{"compound": "WMnFeAl", "space_group": "F-43m, cubic", "system": "-1% biaxial strain in the (001) plane", "method": "GGA-PBEsol", "density of electronic states g(E) within roughly 0.2 eV on either side of the Fermi level [states/eV per atom]": 0.258, "mean Fermi velocity ⟨vF⟩ [10⁵ m/s]": 2.210, "strain energy [meV/atom]": 3.928, "average in-plane normal stress (+ tensile, − compressive) [GPa]": -5.204}
{"compound": "AuAlS2", "space_group": "I4/mcm, tetragonal", "method": "GGA-PBEsol", "density of electronic states g(E) within roughly 0.2 eV on either side of the Fermi level [states/eV per atom]": 0.184}
{"compound": "PtAg", "space_group": "P-6m2, hexagonal", "method": "HSE", "density of electronic states g(E) within roughly 0.2 eV on either side of the Fermi level [states/eV per atom]": 0.295, "mean Fermi velocity ⟨vF⟩ [10⁵ m/s]": 11.91}
{"compound": "ZrSe", "space_group": "P-6m2, hexagonal", "system": "on the lattice of ZrTe", "method": "r²SCAN", "density of electronic states g(E) within roughly 0.2 eV on either side of the Fermi level [states/eV per atom]": 0.119}
{"compound": "ReIr5", "space_group": "Cmmm", "system": "-1.5% biaxial strain in the (001) plane", "method": "WC", "density of electronic states g(E) within roughly 0.2 eV on either side of the Fermi level [states/eV per atom]": 0.765}
{"compound": "L12 ZrIr3", "space_group": "Pm-3m", "method": "rMS-RPBEl", "density of electronic states g(E) within roughly 0.2 eV on either side of the Fermi level [states/eV per atom]": 0.668, "mean Fermi velocity ⟨vF⟩ [10⁵ m/s]": 5.206}
{"compound": "RhCu2Al2", "space_group": "Cm, monoclinic", "system": "on the lattice of AgCu2Al2", "method": "r²SCAN+rVV10+SOC", "density of electronic states g(E) within roughly 0.2 eV on either side of the Fermi level [states/eV per atom]": 0.336}
{"compound": "AgCuMn2O4", "space_group": "P-6m2, hexagonal", "method": "AM05+SOC", "remark": "not the ground state", "density of electronic states g(E) within roughly 0.2 eV on either side of the Fermi level [states/eV per atom]": 0.475, "largest atomic spin magnetic moment [μB]": 3.664, "maximum absolute local orbital moment [μB]": 0.008}
{"compound": "RhPt4Al5", "space_group": "P4/m, tetragonal", "method": "TM", "remark": "doubtful", "density of electronic states g(E) within roughly 0.2 eV on either side of the Fermi level [states/eV per atom]": 0.347}
{"compound": "Ti2ZrN3", "space_group": "I4/mmm, tetragonal", "system": "on the lattice of Ti2NbN3", "method": "SOGGA", "density of electronic states g(E) within roughly 0.2 eV on either side of the Fermi level [states/eV per atom]": 0.352}
{"compound": "MgPdCuSi", "space_group": "F-43m", "method": "WC", "density of electronic states g(E) within roughly 0.2 eV on either side of the Fermi level [states/eV per atom]": 0.266, "mean Fermi velocity ⟨vF⟩ [10⁵ m/s]": 9.612}
{"compound": "Si4C3Ge", "space_group": "P-43m", "system": "+1.5% biaxial strain in the (001) plane", "method": "MS-PBEl", "remark": "doubtful: the k-mesh, or the interpolation on it, may be too coarse", "density of electronic states g(E) within roughly 0.2 eV on either side of the Fermi level [states/eV per atom]": 0.129}
{"compound": "Hf4ZnO2S", "space_group": "P-6m2, hexagonal", "method": "vdW-DF2", "density of electronic states g(E) within roughly 0.2 eV on either side of the Fermi level [states/eV per atom]": 0.653}
{"compound": "YCo2Si2", "space_group": "I4/mmm, tetragonal", "system": "on the lattice of YAu2Si2", "method": "WC", "density of electronic states g(E) within roughly 0.2 eV on either side of the Fermi level [states/eV per atom]": 0.669, "spin polarisation of the electronic states near the Fermi level [%]": 20.39, "largest atomic spin magnetic moment [μB]": 0.593}
{"compound": "Sc3TiSn2N2", "space_group": "P3m1, trigonal", "method": "GGA-PBEsol", "density of electronic states g(E) within roughly 0.2 eV on either side of the Fermi level [states/eV per atom]": 0.386, "arithmetic mean of the Voigt and Reuss shear moduli [GPa]": 83.96, "Hill Young's modulus EH [GPa]": 206.2, "c11 [GPa]": 241.2, "c12 [GPa]": 78.07, "c13 [GPa]": 62.16}
{"compound": "ZrTiVS6", "space_group": "P3m1, trigonal", "method": "DFT-LDA", "density of electronic states g(E) within roughly 0.2 eV on either side of the Fermi level [states/eV per atom]": 0.270, "spin polarisation of the electronic states near the Fermi level [%]": 55.37, "largest atomic spin magnetic moment [μB]": 0.982}